DFT results

Task: estimate the DFT (r2SCAN) result for monoclinic F1 Pu1 Se1 [P2₁/m].
Answer: m_e* 6.30 m₀